S diffusion along the (10-11)[1-210] symmetric tilt grain boundary in hcp Ru by RPBE (remark: the same calculation in r2SCAN missed its lab check) → activation energy including any defect formation (along [1-210]) 2.00 eV, activation energy including any defect formation (along [10-1-2]) 3.43 eV, activation energy in the easiest direction minus the bulk's -0.77 eV, activation energy in the easiest direction minus the bulk's, plus the segregation energy -1.72 eV